Calculated properties

Formula  System  Functional  Remark  Oxygen–gallium bond length [angstrom]  Oxygen–indium bond length [angstrom]  O–Al(ads) bond length [angstrom]
amorphous InGaZnO4 with 6.9 OH per nm²  surface O atom (bonded to Ga and In, and to Al of the adsorbate; 1.2 Å below the adsorbate-free surface's top heavy atom) beside the adsorbed product of the step O-H* + AlMe3 → O-AlMe2* + CH4, coverage 0.86 per nm²  r2SCAN+rVV10  one small patch, and a learned potential made the glass; the surface is metastable, as it has a lower form; the product may have lower forms  1.81  2.12  1.82